{"compound": "CuInBr4", "space_group": "I-4", "method": "DFT (PBEsol)", "remark": "doubtful", "total (electronic + ionic) dielectric constant": 6.6}
{"compound": "LaPt2In2B", "space_group": "P4/mmm", "method": "DFT (PBEsol)", "cell volume per atom [Å³ per atom]": 19.2}
{"compound": "NaAg3Sr2S4", "space_group": "Cm", "method": "PET-OMat-S (machine-learned potential)", "cell volume per atom [Å³ per atom]": 23.1}
{"compound": "tin monotelluride", "space_group": "Pnma", "experimental value": "SnTe (Fm-3m): band gap 0.18 eV", "method": "HISS+SOC", "theoretical direct band gap [eV]": 0.964}
{"compound": "TiGeO4", "space_group": "I4_1/a", "method": "SevenNet-0 (machine-learned potential)", "cell volume per atom [Å³ per atom]": 9.9}
{"compound": "GeTeI", "space_group": "P-1", "method": "r2SCAN+rVV10", "cell volume per atom [Å³ per atom]": 36.4}
{"compound": "Cs4Au2PBi", "space_group": "Amm2", "method": "DFT (PBEsol)", "electron band mass [m0]": 0.47}
{"compound": "ZrSn2S2Se4", "space_group": "C2/m", "system": "at 0.5 GPa", "method": "HISS", "theoretical direct band gap [eV]": 1.650}